{"formula": "Y2Sc2GeBiTe2", "sg": "#10", "xc": "DFT-HSE06", "transverse elastic wave velocity in the polycrystal [km/s]": 2.547, "θ_D^el [K]": 280.2}
{"formula": "BeHgZn3Te5", "sg": "#44", "xc": "DFT-PBEsol", "transverse elastic wave velocity in the polycrystal [km/s]": 1.941, "θ_D^el [K]": 212.6}
{"formula": "Ti5CrSi2", "sg": "#115", "xc": "MACE-MPA-0 (machine-learned potential)", "transverse elastic wave velocity in the polycrystal [km/s]": 4.137, "θ_D^el [K]": 563.8}
{"formula": "K3NbO2Se2", "sg": "#42", "xc": "DFT-PBEsol", "transverse elastic wave velocity in the polycrystal [km/s]": 1.706, "θ_D^el [K]": 183.5}
{"formula": "HfTaNb4B8", "sg": "C2/m", "xc": "PET-OMat-S (machine-learned potential)", "transverse elastic wave velocity in the polycrystal [km/s]": 4.725, "θ_D^el [K]": 704.5}
{"formula": "Co2Pt3Cu7", "sg": "#65", "xc": "MACE-MPA-0 (machine-learned potential)", "transverse elastic wave velocity in the polycrystal [km/s]": 2.278, "θ_D^el [K]": 324.3}
{"formula": "Cs2RbCr3Se6", "sg": "#8", "xc": "PET-OMat-S (machine-learned potential)", "transverse elastic wave velocity in the polycrystal [km/s]": 2.169, "θ_D^el [K]": 241.1}
{"formula": "Sr8SiGe3O16", "sg": "#1", "xc": "rigid-ion Morse (force field)", "transverse elastic wave velocity in the polycrystal [km/s]": 2.627, "θ_D^el [K]": 351.7}
{"formula": "YBiSb4O8BrCl", "sg": "I4mm", "xc": "SevenNet-0 (machine-learned potential)", "transverse elastic wave velocity in the polycrystal [km/s]": 1.971, "θ_D^el [K]": 256.7}
{"formula": "AgCuIn2Te2S2", "sg": "#42", "xc": "PET-MAD-S 1.6 (machine-learned potential)", "transverse elastic wave velocity in the polycrystal [km/s]": 1.728, "θ_D^el [K]": 192.6}
{"formula": "MoIr2Rh4Ga", "sg": "#123", "xc": "DFT-HSE06", "transverse elastic wave velocity in the polycrystal [km/s]": 3.365, "θ_D^el [K]": 464.6}
{"formula": "CdHg2Zn3Te6", "sg": "P31m", "xc": "DFT-PBEsol", "transverse elastic wave velocity in the polycrystal [km/s]": 1.631, "θ_D^el [K]": 173.1}
{"formula": "W2RuIr", "sg": "#12", "xc": "PET-OMAD-S (machine-learned potential)", "transverse elastic wave velocity in the polycrystal [km/s]": 2.820, "θ_D^el [K]": 383.4}
{"formula": "In4AsPSb2", "sg": "#82", "xc": "DFT-r2SCAN", "transverse elastic wave velocity in the polycrystal [km/s]": 2.219, "θ_D^el [K]": 234.7}
{"formula": "Ir2Cu2SO5", "sg": "Cm", "xc": "SevenNet-l3i5 (machine-learned potential)", "remark": "doubtful: it relaxed to a cell whose proportions differ from the given one's by over 8%", "transverse elastic wave velocity in the polycrystal [km/s]": 1.671, "θ_D^el [K]": 239.4}
{"formula": "CsRb3Li4Si2O8", "sg": "#1", "xc": "SevenNet-0+D3(BJ) (machine-learned potential)", "transverse elastic wave velocity in the polycrystal [km/s]": 2.486, "θ_D^el [K]": 337.9}
{"formula": "Ta8In2SnPbC4", "sg": "#44", "xc": "SevenNet-l3i5 (machine-learned potential)", "transverse elastic wave velocity in the polycrystal [km/s]": 1.843, "θ_D^el [K]": 245.4}
{"formula": "Ca2Al3GaB4O14", "sg": "#146", "xc": "MACE-MPA-0 (machine-learned potential)", "transverse elastic wave velocity in the polycrystal [km/s]": 3.827, "θ_D^el [K]": 535.3}
{"formula": "Y6TaNbO14", "sg": "#5", "xc": "MACE-MPA-0+D3(BJ) (machine-learned potential)", "transverse elastic wave velocity in the polycrystal [km/s]": 3.696, "θ_D^el [K]": 514.6}
{"formula": "Hf2VMo3Si3", "sg": "#38", "xc": "MACE-MPA-0 (machine-learned potential)", "transverse elastic wave velocity in the polycrystal [km/s]": 3.273, "θ_D^el [K]": 435.1}
{"formula": "Sr2PdAuZn2", "sg": "#26", "xc": "PET-OMat-S (machine-learned potential)", "transverse elastic wave velocity in the polycrystal [km/s]": 1.599, "θ_D^el [K]": 185.9}
{"formula": "Pt3Ni4", "sg": "#166", "xc": "DFT-PBEsol", "transverse elastic wave velocity in the polycrystal [km/s]": 2.348, "θ_D^el [K]": 336.4}
{"formula": "MnFeCoPd8", "sg": "#8", "xc": "MACE-MPA-0 (machine-learned potential)", "transverse elastic wave velocity in the polycrystal [km/s]": 2.389, "θ_D^el [K]": 325.2}
{"formula": "Ti8Ni2CuAg", "sg": "I4/mmm", "xc": "DFT-r2SCAN", "transverse elastic wave velocity in the polycrystal [km/s]": 3.035, "θ_D^el [K]": 407.5}